1. o-HfO2 [Pca21, No. 29], Si_{Hf}-C_{O} associate, charge -2, at a 4-fold site of O, C1 symmetry, local vibrational mode: the highest of 2, mainly a stretch of Si-C: HSE06 at r2SCAN's lattice (remark: its lab check passed, but had no case like this) mode frequency (harmonic) 858 cm⁻¹
2. α-Al2O3 [R-3c, No. 167], Na_{i} center, net charge +1 e: r2SCAN + T-matrix (remark: not checked against measurements; the defect's scattering is probably a little low; a charged defect's resonance can depend on the cell's size) ν_res, lowest resonant scattering frequency of phonons, sharp or broad, from phase shifts 7.7 THz
3. substitutional gallium on an tungsten site in a-Ni55W45, averaged over sites: PBEsol on r2SCAN geometries (remark: not checked against measurements; a learned potential made the glass; only 1 site gave a value; sites were chosen for an easy hop of the host's atom) binding energy to a neighboring W vacancy (positive = attractive) -0.01 eV
4. hexagonal MoP [P-6m2, No. 187], WC prototype, fully relaxed shear in the (0001)[1-100] slip system: r2SCAN ε⊥ (normal to the slip plane) at shear strain γ = 19.2% 1.6 %, ε⊥ (normal to the slip plane) at shear strain γ = 21% 1.7 %
5. amorphous In-Zn oxide (In:Zn = 2:1), O atom (bonded to 4 In; 3.45 Å from the defect) at interstitial H (charge -1; as a hydroxyl; nearest metals In at 2.2 Å, In at 2.5 Å, Zn at 2.5 Å, In at 2.9 Å and Zn at 3.2 Å): r2SCAN (remark: not checked against measurements; a learned potential made the glass; it may ionize in a larger cell; metals trap two of the electrons, and in HSE06 such forms are almost never as stable as charge +1; without the cell's charged background, about 0.2 eV higher per unit of positive charge; with the core hole its sign may differ) O 1s binding energy shift without final-state effects, relative to the O average in the defect-free film -0.38 eV, initial-state O 1s core-level shift (CLS) from the same atom's binding energy in the pristine structure -0.01 eV
6. a Ga dangling bond (backed by three N) with Mg in place of the Ga near the interface of Si3N4 on the polar faces of GaN, 0.6 Å into the GaN from interface 1, the Ga face, (0001), of GaN against Si3N4: HISS (remark: one site in one model; a hybrid's energy for a metal is a doubtful reference; not checked against measurements) passivation reaction energy (negative if exothermic) exchanging atoms with hcp Mg and α-Ga (Fermi level at mid-gap of GaN) -0.68 eV
7. ZnO, Li_{Zn}-Al_{Zn} associate, charge 0, Cs symmetry, local vibrational mode: the 3rd highest of 10, mainly a stretch of O-Al: r2SCAN KE(defect Al)/KE(mode) 0.35, fraction of the mode's kinetic energy on an O atom 1.80 Å from the defect's Al (larger fraction of 2 such atoms) 0.28, fraction of the mode's kinetic energy on an O atom 1.80 Å from the defect's Al (smaller fraction of 2 such atoms) 0.14, squared amplitude of the normalised mass-weighted eigenvector on one O atom at a distance of 1.79 Å from the defect Al 0.14, tilt of the defect Al atom's oscillation direction away from the c-axis 16 °
8. orthorhombic Sb2Se3, Sr_{Sb} center, Wyckoff position 4c, coordinated by 6 Se at an average distance of 2.95 Å: DD-RSH-CAM (remark: this method missed its lab check) highest stable defect charge state 1 e, minimum stable charge state -1 e
9. gas-phase ligand-exchange reaction RuF5 + AlI3 → RuF4I + AlFI2: PBE0-D3(BJ)//ωB97X-D3(BJ) (remark: not checked against measurements) ΔH of reaction at 298 K -142.8 kJ/mol
10. gas-phase oxidative addition of Cl2 to MoCl4 to form MoCl6: ωB97M-V//ωB97X-D3(BJ) (remark: this method missed its lab check on activation energies) activation enthalpy at 298 K relative to the separated reactants on the triplet surface 95.8 kJ/mol
11. gaseous TiCp(OH)2, name: (cyclopentadienyl)dihydroxotitanium: CCSD(T)//ωB97X-D3(BJ) (remark: not checked against measurements; a ground state's spin is unsure) adiabatic electron affinity (AEA) -0.09 eV, anion vertical detachment energy 0.55 eV
12. subsurface interstitial H under the Si-terminated hexagonal MoSi2(10-11) surface, the most weakly bound atom of an adsorbed layer of 9.8 H atoms/nm² (7 per cell), with the others left on the surface, most stable site 2.15 to 4.3 Å deep: r2SCAN+rVV10 on rescaled rev-vdW-DF2 geometries (remark: the same calculation in rev-vdW-DF2 missed its lab check on pure metals) ΔE relative to on-surface H 1.39 eV